crystal, symmetry, case, functional, result, measured
MAX-phase Mo2GaC, -, (0001) in-plane biaxial strain of +1%, DFT-PBEsol, density of electronic states g(E) within roughly 0.2 eV on either side of the Fermi level 0.568 states/eV per atom; total energy per atom referenced to zero strain 1.815 meV per atom; average in-plane stress (tensile positive) 2.266 GPa, -
rock-salt TiN, Fm-3m, +0.5% biaxial strain in the (001) plane, DFT (LDA), "density of electronic states g(E) within roughly 0.2 eV on either side of the Fermi level 0.397 states/eV per atom; Fermi-surface average of v_F 7.339 10⁵ m/s; free-carrier plasma energy averaged over all directions 7.938 eV; in-plane Drude plasma frequency 7.910 eV; ħω_p,c 7.993 eV; mean ρ_0 × λ over crystal directions 5.921 10⁻¹⁶ Ω m²", unstrained TiN (Fm-3m): plasma energy = 7 eV